- antipolar Pbca phase of Hf0.5Zr0.5O2 with 6.25% Ti substitution on the cation sublattice, in-plane cell vectors of the polar phase's (001) plane scaled by +1% biaxial strain, own orientation of lowest energy, one special quasi-random Hf15Zr15Ti2O64 cell: DFT-LDA (remark: not checked against measurements) energy relative to the polar orthorhombic Pca2_1 film -16.7 meV per formula unit
- gas-phase dissociative ionization e⁻ + PH2Et → PHEt + H⁺ + 2 e⁻: r²SCAN-D4//ωB97X-D3(BJ) (remark: not checked against measurements) thermodynamic threshold energy at 0 K 16.91 eV
- gaseous SbMe2, name: dimethylantimony: r²SCAN-D4//ωB97X-D3(BJ) (remark: not checked against measurements) VIE 7.66 eV, AIE 7.61 eV, E(neutral) − E(anion) with both at the neutral equilibrium geometry 0.66 eV, electron affinity E(optimized neutral) − E(optimized anion) 0.76 eV, vertical detachment energy (VDE) of the anion 0.75 eV
- reaction CHCC* → CCC* + H* on Si-terminated ZrSi2(021) (axes c < a < b): rev-vdW-DF2 r(C···H) of the scissile bond in the transition structure 1.51 Å, magnitude of the TS imaginary frequency with the slab atoms held fixed 1214 cm-1, q_Bader(ads) at the TS -2.27 e, change in forward activation energy on including zero-point energy -0.14 eV
- amorphous In-Ga-Zn oxide (In:Ga:Zn = 2:1:1), O atom (bonded to 2 Ga and 1 Zn at 1.84 to 2.01 Å), defect-free, quenched sample 6: r²SCAN (remark: such values missed their lab check; a learned potential made the glass) ¹⁷O QCC (C_Q) 4.65 MHz, asymmetry ηQ of the quadrupole coupling tensor 0.86
- Al1 As1 (F-43m), shear displacement of 1/2[1-10] across the (111) slip plane, shuffle set, p = 10×10²⁰ cm⁻³: HSE06 on r²SCAN geometries (remark: not checked against measurements) unstable SFE with out-of-plane relaxation only 1144 mJ/m²
- [Ni(SO3)(H2O)5](aq), octahedral, triplet, ligand bound by 1 O; ligand, in any protonation state: sulfite: ωB97M-V/SMD//B3LYP-D4 with no outer waters Ni–O(ligand) WBI 0.23, minimum nickel–water Wiberg bond index 0.14, highest WBI among the Ni–H2O bonds 0.17
- (110) Al2 Pt1 surface (Fm-3m): r²SCAN+rVV10//rev-vdW-DF2 (remark: not checked against measurements) work function Φ 4.6 eV
- surface reaction CCHCHCHCHC_ads → CCHCHCHCC_ads + H_ads on single-crystal Ir(111): optB88-vdW//rev-vdW-DF2 (remark: the same calculation in rev-vdW-DF2 missed its lab check) activation energy (Ea) relative to the adsorbed reactant state 1.50 eV
- antipolar orthorhombic (Pbca) HfO2 with Cd on 3.12% of the cation sites and compensating vacancies on 1.56% of the O sites, stress-free, one quasi-random Hf31CdO63 cell: r²SCAN (remark: not checked against measurements) energy difference from the polar Pca2_1 phase, E − E(Pca2_1) -14.6 meV per formula unit
- Cu(CF3C(O)CC(CF3)O)(hfac) adsorbed on Al-terminated θ-CuAl2(001), hfac: hexafluoroacetylacetonate: RPBE//rev-vdW-DF2 (remark: the same calculation in rev-vdW-DF2 missed its lab check) ΔEf (vs. Cu(s), H2O(g), CH4(g), HF(g), H2(g)) 21.28 eV
- amorphous Si3N4 with surface densities of 4.3 NH2 and 4.3 NH per nm², tricarbonyl(2,3-dimethylbutadiene)ruthenium adsorbed on a full inhibitor layer of butanal (bound by butanal → C4H8O*; 0.9 per nm²), 1.16 nm² periodic slab, gas held at 10 Pa: transition-state theory on rev-vdW-DF2//r²SCAN+rVV10 (remark: not checked against measurements; one patch of a glass that a learned potential made; the slab has a lower form; with estimated vibrations) log10 of the equilibrium fractional coverage by the intact molecule at 250 °C, ignoring reactions -8.7
- surface reaction HCOOH_ads → COOH_ads + H_ads on single-crystal Ni(111): rev-vdW-DF2 r(C···H) of the scissile bond in the transition structure 1.33 Å, magnitude of the TS imaginary frequency with the slab atoms held fixed 338 cm-1, q_Bader(ads) at the TS -0.32 e, change in forward activation energy on including zero-point energy -0.12 eV
- NiAl (Pm-3m), Fe on Al's site: r²SCAN defect relaxation volume (216-site supercell) -0.5 Å3, shortest defect–Ni distance 2.47 Å, QTAIM charge of the Fe defect atom 0.39 e, μ_Fe of the defect atom (local, > 0 if aligned with the cell moment) 3.01 μB
- a shorted capacitor of tetragonal (P4mm) PbTiO3 (001) between Rh-ended RhAl(001) electrodes, 17 cation planes thick, ending in PbO, CsCl-type RhAl strained to fit the film, abrupt single-domain model: r²SCAN+rVV10 (remark: not checked against measurements; the electrode is strained by up to 7.8%) out-of-plane zero-field polarization of the structure at the film center 89.3 μC/cm2, mid-film electric displacement 88.8 μC/cm2, out-of-plane lattice strain in the center of the film relative to bulk under the same in-plane strain -0.3 %
- vacant O site in amorphous In–Ga–Zn oxide (In:Ga:Zn = 3:1:1), mean for 3 oxygen sites, each surrounded by 2 In, 1 Ga and 1 Zn: HSE (remark: a learned potential made the glass; not checked against measurements) lowest one-hop vacancy diffusion barrier, q = +2 0.89 eV